Calculated properties

Calculations on Cs4P2Zn [R-3m, no. 166] with mBJ yield an average electron effective mass of 0.40 m₀. Calculations on Ca6Se8Zr [Fm-3m, no. 225] (-1.5% biaxial strain in the (001) plane) with PET-MAD-S 1.6 (machine-learned potential) yield a V/N of 27 Å3/atom. With r2SCAN+D3(BJ), we obtain for cesium nitrate [Pmmn, no. 59] (remark: without LO-TO splitting) a maximum zone-center phonon frequency (no LO-TO splitting) of 1412 1/cm. Calculations on Al3As2GaP2 [P3m1, no. 156] with LAK yield a calculated minimum direct band gap of 2.270 eV. With DFT (LDA), we obtain for AlInSSe2 [Cc, no. 9] a formation energy from the elements of -0.7 eV atom⁻¹. Calculations on TiNbWAl [P4mm] with HISS+SOC yield a B_0 of 184 GPa. With SevenNet-l3i5 (machine-learned potential), we obtain for C2GeTi4Zn [P-6m2, no. 187] a formation energy from the elements of -0.8 eV atom⁻¹. Calculations on CrHf6In3Nb2 [Cmmm, no. 65] with MACE-MPA-0 (machine-learned potential) yield a V/N of 20 Å3/atom. Calculations on barium gadolinium tantalate [Fm-3m, no. 225] with DFT-HSE06 yield a largest on-site spin moment of 6.909 μB. With DFT-r2SCAN, we obtain for Pd2Ta5 [I4/mmm, no. 139] (+0.8% biaxial strain in the (001) plane) an out-of-plane strain ε_⊥ for the (001) orientation of -0.951 %. With DFT-r2SCAN, we obtain for Cu2NiSc3 [P4/mmm, no. 123] a ρ_ph(300 K) in the ab plane of 18.23 μΩ·cm, a phonon-limited electrical resistivity ρ_c at 300 K of 30.95 μΩ·cm, an electron-phonon interaction constant lambda of 0.441 and an electron mean free path (EMFP) at 300 K of 4.563 nm. Calculations on Ga3B4Sb7 [R3m] with DFT-PBEsol yield a C33 of 168.9 GPa, a C44 of 38.26 GPa, a Hill-averaged Poisson ratio of 0.250, a H_V (empirical estimate) of 6.531 GPa, a polycrystalline longitudinal sound velocity of 4.674 km/s and a transverse sound velocity v_t of the polycrystalline aggregate of 2.699 km/s.